DFT results

Formula; Space group; System; Method; Remark; Surface energy [J/m²]
AcRu2Ge2; P4/nmm; (001) surface, another cut; DFT (r2SCAN); -; 1.38
In3Bi; No. 221; (100) slab; r2SCAN+rVV10; -; 0.48
Hg2Zn2TeSe3; C2; (210) surface; r2SCAN+rVV10; -; 0.39
Cs3Zn3As2P; No. 63; (112) slab; DFT (r2SCAN); -; 0.35
Mg3Ni3Al2; R-3m; (0001) surface, no spin; DFT (r2SCAN); -; 1.55
Cu2In2O5; No. 33; (001) slab; r2SCAN+U+rVV10; -; 1.49
Zr4W3Re5; No. 166; (0001) slab; DFT (r2SCAN); -; 3.07
Ti2BeAl; No. 123; (102) slab; DFT (r2SCAN); -; 1.94
HfZrIr2; Cmcm; (010) surface; DFT (r2SCAN); -; 1.82
AgReO3; No. 201; (110) slab; DFT (r2SCAN); perhaps lowered by a distortion; 0.68
FeGaO3; No. 148; (10-14) slab; DFT (r2SCAN); -; 1.41
Ga2Ge2O7; C2/c; (110) surface; DFT (r2SCAN); -; 1.11
Ti18Al5Ge7N9; No. 8; (001) slab; DFT (r2SCAN); -; 1.20
Mg3HgSe4; No. 121; (103) slab; r2SCAN+rVV10; -; 0.65
RuIr3Zn12; No. 187; (21-30) slab; DFT (r2SCAN); -; 1.27
Ca3Y3Al2; No. 229; (110) slab; DFT (r2SCAN); -; 0.80
Cu2Sc2O5; No. 33; (201) slab; DFT (r2SCAN); may be polar; 1.33
LiAgZn4Al2O8; No. 7; (010) slab; DFT (r2SCAN); -; 1.01
SrBe3O4; No. 182; (0001) slab; DFT (r2SCAN); -; 0.96
ZrSiTe; No. 129; (001) slab; DFT (r2SCAN); -; 0.07
GaTeI; No. 156; (11-22) slab; r2SCAN+D4; -; 0.29
Ba2TaSbO6; No. 146; (10-14) slab; DFT (r2SCAN); -; 0.36
Fe8Ga; No. 12; (62-1) slab; DFT (r2SCAN); -; 2.31
K2BaB3CN2; No. 5; (001) slab; r2SCAN+rVV10; -; 0.26
AgAu3Sc4O8; No. 166; (20-25) slab; DFT (r2SCAN); -; 1.16
VRu3; No. 11; (001) slab; DFT (r2SCAN); -; 2.14
Hf7N; No. 194; (10-10) slab; DFT (PBEsol); -; 2.03
BaSn2Bi; No. 166; (10-17) slab; r2SCAN+rVV10; -; 0.55
MgPdTeO6; No. 150; (01-11) slab; DFT (r2SCAN); may be polar; 1.26
SrCaBe2O4; Pc; (10-2) surface; r2SCAN+rVV10; -; 1.18
W2Co3Ge; No. 194; (10-10) slab, NM calculation; DFT (PBEsol); -; 2.83
Cu2AlO2; No. 164; (10-10) slab; DFT (r2SCAN); -; 1.11